Calculated properties

Compound; Symmetry; System; Theory; Largest spin moment on one atom [μB]; Mean in-plane stress, positive in tension [GPa]
chromium iron oxide (Cr₃FeO₆); No. 146; (0001)-plane biaxial strain: -3%, cell clamped out of plane; PBE; 3.718; -14.67